hydroxylated α-cristobalite SiO$_{2}$(101) (single silanols, 4.9 OH/nm²), band of the antisymmetric Ru-C stretch of C bonded to O and Ru (one mode per cell) at the reacting site before the step O-Ru(C5H5)(CO)2* + H2O → O-Ru(OH)(CO)2* + CpH (earlier: RuCpEt(CO)2 binds at O-H and loses Et as C2H6), 1.6 nm² cell by PBEsol (remark: such values missed their lab check in r2SCAN+rVV10) → harmonic wavenumber 508 cm-1